First-principles data

| Compound | Space group | System | Theory | Remark | Result |
|---|---|---|---|---|---|
| bixbyite In2O3 | - | N–vacancy complex (N_{O}–Va_{In}), charge +1, spin 1/2, on the In site with 6 O at a mean 2.19 Å, about C1 symmetry, nucleus: In with 5 O at 2.09 to 2.24 Å, 3.45 Å from the atom with the most spin | DFT-HSE06 | this charge is never the stable one; the isotropic part lacks core polarization | principal ¹¹⁵In hyperfine value (smallest in size) 5.40 MHz; principal ¹¹⁵In hyperfine value (middle in size) 5.57 MHz; principal ¹¹⁵In hyperfine value (largest in size) 8.23 MHz |
| gaseous Cu(acac)(NH3) | - | name: (acetylacetonato)(ammine)copper | G0W0@ωB97X-D3(BJ)//ωB97X-D3(BJ) | not checked against measurements | binding energy of occupied level 1 (counted from the highest, with levels of like energy grouped) 7.0 eV; binding energy of occupied level 2 (counted from the highest, with levels of like energy grouped) 7.7 eV; binding energy of occupied level 3 (counted from the highest, with levels of like energy grouped) 8.4 eV; binding energy of occupied level 4 (counted from the highest, with levels of like energy grouped) 8.6 eV; binding energy of occupied level 5 (counted from the highest, with levels of like energy grouped) 9.6 eV; binding energy of occupied level 6 (counted from the highest, with levels of like energy grouped) 10.2 eV |
| In-Ga-Zn oxide (amorphous, 1:1:2 metal atomic ratio) | - | Ga atom (bonded to 5 O; 3.56 Å from the defect) at interstitial H (charge -1; as H on metal; nearest metals Zn at 1.7 Å, Ga at 1.7 Å, Zn at 2.6 Å, Ga at 3.2 Å and In at 3.3 Å) | LAK on r2SCAN geometries | such values missed their lab check; a learned potential made the glass; usually not the lowest form at this charge; includes a lasting rearrangement of the glass | quadrupole coupling C_Q of ⁷¹Ga -3.8 MHz |
| α-Ga2O3 | R-3c | Cu replacing Ga (Cu_{Ga}), neutral defect with 2 unpaired electrons, directionally averaged | HSE06 (partly with r2SCAN force constants) + T-matrix and Boltzmann transport | the same calculation in r2SCAN missed its lab check; leaves out scattering by the defect's spin or reorientation | threshold defect concentration (lowering the lattice thermal conductivity at 300 K by 10%) 9.2e+20 cm⁻³ |
| Ta substituting for Cu at the Σ5 (310)[001] symmetric tilt grain boundary in θ-CuAl2 | - | GB solute coverage = 1.1 atoms nm⁻² | PBEsol + Landauer transport | the same calculation in r2SCAN missed its lab check on pure metals' clean boundaries; may include another fault beside the boundary; a lower, rearranged form isn't counted; may not be converged | specific resistance added to the clean boundary's 0.286 fΩ m²; specific resistance 0.733 fΩ m²; mean electron reflection probability 41.2 %; Landauer conductance per area 0.5624 ×10¹⁵ S/m² |
| bare Cu2O(111) | - | reaction TiCl4 → TiCl3* + Cl* (dissociative adsorption), simulation box cross-sectional area: 1.24 nm2 | r2SCAN+rVV10 | includes a rearrangement of the surface; other bonds change too | zero-point correction to the adsorption energy before reaction 0.01 eV |
| wurtzite GaN | P6_3mc | Mn replacing Ga (Mn_{Ga}), charge +1, spin 3/2, about Cs symmetry, nucleus: Mn with 4 N at 1.87 to 1.91 Å, part of the defect and with the most spin | DD-PBE0 on HSE06 geometries | transition-metal guests' couplings missed their lab check; the orbital term is left out, and may be large | isotropic ⁵⁵Mn hyperfine coupling a -88.3 MHz; axial ⁵⁵Mn hyperfine coupling b (A∥ = a + 2b) -28.2 MHz |
| N3≡Ga• + SH near the polar-face Si3N4/GaN interface | - | Si3N4/GaN interface 1, gallium-polar (0001) orientation of the GaN, 0.6 Å into the GaN | DFT-HSE06 | one site in one model; a metastable level; the glass itself may hold the carrier; a lower structure may be missing; the passivant also bonds to other atoms; a nearby site is lower; a lower state of another sort isn't counted; the defect moves or rebonds away from this site; the carrier is trapped on other atoms nearby; its depth differs with its charge; this method missed its lab check | transition level above valence band of GaN (+1/0) 0.63 eV |
| baddeleyite-type HfO2 | - | N–Nb complex (N_{O}–Nb_{Hf}), charge -1, spin 1/2, on the O site with 4 Hf at a mean 2.20 Å, about C1 symmetry, nucleus: O with 3 Hf at 2.14 to 2.21 Å and 1 Nb at 2.19 Å, 2.19 Å from the atom with the most spin | PBEsol on HSE06 geometries | - | isotropic ¹⁷O hyperfine coupling a 1.39 MHz; axial ¹⁷O hyperfine coupling b (A∥ = a + 2b) -4.50 MHz; quadrupole coupling eQVzz/h of ¹⁷O -1.50 MHz; net spin on the atom (in its Voronoi cell) 0.042 electrons |
| tetragonal Nb-Al compound NbAl3 | I4/mmm | vacancy-assisted Ir migration, replacing aluminum, with an aluminum-site vacancy as its partner | PBEsol on r2SCAN geometries | not checked against measurements; activation energies built on it missed their lab check | migration barrier (within the (001) plane) 1.78 eV; upper bound on the migration barrier (in all three dimensions) 1.95 eV; top of the highest hop in which the guest moves (above the lowest guest-vacancy pair) 1.78 eV |
| orthorhombic nickel silicide (NiSi) | Pnma | vacancy-assisted Ir migration, Ir_Si + V_Si start, lowest-energy pair with Ir on the Ni site, axes b < a < c | PBEsol on r2SCAN geometries | not checked against measurements; activation energies built on it missed their lab check | migration barrier (along [010]) 1.52 eV; upper bound on the migration barrier (within the (100) plane) 1.69 eV; upper bound on the migration barrier (in all three dimensions) 1.93 eV; top of the highest hop in which the guest moves (above the lowest guest-vacancy pair) 1.38 eV |
| NH3 adsorbate on a Sc/Si-terminated ScSi(010) slab (bulk axes c < a < b) | - | - | detailed balance with unit sticking on optB88-vdW//rev-vdW-DF2 | the same calculation in rev-vdW-DF2 missed its lab check on binding energies | log10 of the desorption rate constant in s⁻¹ (200 °C) 4.3; log10 of the desorption rate constant in s⁻¹ (300 °C) 6.0; log10 of the desorption rate constant in s⁻¹ (400 °C) 7.2 |
| alpha-quartz SiO2 | P3_221 | Pb replacing Si (Pb_{Si}), charge state -1, total spin 1/2, approximate point group C1 | DD-PBE0 on HSE06 geometries | - | net spin on all the O atoms 0.64 electrons; net spin on all the Pb atoms 0.35 electrons; net spin on all the Si atoms 0.01 electrons |
| CH2NH2* → CH2NH* + H* on Pt(111) | - | - | harmonic transition-state theory on RPBE//rev-vdW-DF2 | - | log10 of the forward rate constant in s⁻¹ (200 °C) 0.9; log10 of the forward rate constant in s⁻¹ (300 °C) 3.1; log10 of the forward rate constant in s⁻¹ (400 °C) 4.6; log10 of the backward rate constant in s⁻¹ (300 °C, per site at unit coverages) 6.7 |
| Mo2C | Pbcn | V migration by the vacancy mechanism, on Mo's site, paired with a vacancy of Mo, axes a < c < b | RPBE on r2SCAN geometries | the same calculation in r2SCAN missed its lab check; a structure wasn't relaxed in its final electronic state | activation energy of diffusion at a fixed vacancy concentration 2.53 eV |
| Al(acac)Cl2/Ni2Al3(10-11) (Al-terminated) | - | acac: acetylacetonate | rev-vdW-DF2 | this method missed its lab check | adsorption energy (negative if bound) -2.85 eV; formation energy (against Al(s), CH4(g), H2O(g), HCl(g) and H2(g)) -1.75 eV |